Calculated properties

[r2SCAN+rVV10 with HSE06 band edges] CuGaS2 (101) covered by TiS3 (10-1): valence offset (film less substrate) = -0.0106 eV, conduction offset (film less substrate) = -1.11 eV
[r2SCAN+rVV10] R-3m Cs2O(0001) on F-43m BeSe(111)A, fit 2: shortest distance across = 3.68 Å
[r2SCAN+rVV10] CuSe2 (001) grown on hexagonal GaN (10-10), lattice match 2 (remark: this method failed a lab check: work of separation): work of separation = 1.38 J/m²
[r2SCAN+rVV10] Ti (0001) grown on InF3 (0001) (remark: this method failed a lab check: work of separation): work of separation = 4.56 J/m²
[r2SCAN+rVV10 with HSE06 band edges] PtGeSe (010) covered by cubic CdS (100): valence offset (film less substrate) = -0.923 eV, conduction offset (film less substrate) = 0.289 eV
[r2SCAN+rVV10] Ru (0001) grown on SnO2 (100), lattice match 3: shortest distance across = 1.96 Å, interface dipole = -1.18 eV
[r2SCAN+rVV10] NaF (100) grown on TmNiSb (110), lattice match 2: work of separation = 0.664 J/m², shortest distance across = 2.23 Å, interface dipole = -2.56 eV
[a dielectric-dependent hybrid + spin-orbit coupling] β-Ga1.75Al0.25O3/β-Ga0.5Al1.5O3 heterojunction grown on β-AlGaO3(010): electron barrier from the first layer into the second = 1.28 eV, computed first layer's gap = 5.47 eV, computed second layer's gap = 6.93 eV
[r2SCAN+rVV10 with HSE06 band edges] ScVO4 (110) covered by NaF (100): valence offset (film less substrate) = -2.03 eV, conduction offset (film less substrate) = 2.67 eV
[r2SCAN+rVV10] Te2O5 (001) grown on K3Bi (0001): work of separation = 1.30 J/m², shortest distance across = 2.48 Å
[HSE06 + spin-orbit coupling] Ge/Ga0.75Al0.25As heterojunction grown on GaAs(110) (remark: this method failed a lab check: barrier for electrons): electron barrier from the first layer into the second = 0.176 eV
[PBEsol] Ta8CoSi3 (P422): volume = 16 Å³/atom
[r2SCAN+rVV10] V2WC3 (P6_3/mmc), partner: Ru(0001): work of adhesion to Ru(0001) by r2SCAN+rVV10 = 4.24 J/m²
[r2SCAN+rVV10 with HSE06 band edges] LaRhO3 (001) covered by ZnSe (110): valence offset (film less substrate) = -0.207 eV, conduction offset (film less substrate) = -0.0114 eV
[a learned potential, on a structure that it relaxed and DFT didn't] Pr3Ir7Ga2 (R-3m), partner: Cu(111), face: (1 1 0): work of adhesion to Cu(111) by a learned potential, on a structure that it relaxed and DFT didn't = 3.29 J/m², wetting ratio with Cu(111) by a learned potential, on a structure that it relaxed and DFT didn't = 0.92
[r2SCAN+rVV10] NbC (100) grown on PtSe2 (0001): work of separation = 0.954 J/m², shortest distance across = 2.79 Å, contact potential = -1.24 eV